DFT results

compound  space group  theory  remark  ΔE_mix vs. Fm-3m PbTe and Fm-3m PbS [meV per atom]
Pb4Te3S  Pm-3m, no. 221  SevenNet-l3i5 (machine-learned potential)  doubtful: the cell and its end members may not have kept one structure  55.69